| formula | case | method | remark | potential energy relative to the slab at rest and the projectile at infinity [eV] |
|---|---|---|---|---|
| α-cristobalite SiO2(101) with 2.4 OSiMe3 and 2.4 OH per nm² | one impact of a neutral 25 eV Ar atom, incident along the normal, aimed at a point 0.1 Å from the highest Si atom, on a line that passes 0.87 Å from H 2.2 Å above the top and 1.28 Å from C 1.2 Å above the top, slab at 0 K, at the moment of the greatest force on the projectile | RPBE on r²SCAN geometries | not checked against measurements; one trajectory, not a mean | 13.83 |